{"formula": "K2TeSe2", "sg": "Immm", "xc": "a symmetry test for piezoelectricity", "largest piezoelectric shear coefficient [pC/N]": 0.0}
{"formula": "CsNbB2O6", "sg": "Pmn21", "xc": "r2SCAN", "largest piezoelectric shear coefficient [pC/N]": 13.5, "largest coupling of a shear thickness vibration [%]": 1.7}
{"formula": "BeTiO3", "sg": "Pmc21", "xc": "r2SCAN", "largest piezoelectric shear coefficient [pC/N]": 6.7, "largest coupling of a shear thickness vibration [%]": 1.6}
{"formula": "NaZnP", "sg": "P63/mmc", "xc": "a symmetry test for piezoelectricity", "largest piezoelectric shear coefficient [pC/N]": 0.0}
{"formula": "BaMg(CO3)2", "sg": "R-3m", "xc": "a symmetry test for piezoelectricity", "largest piezoelectric shear coefficient [pC/N]": 0.0}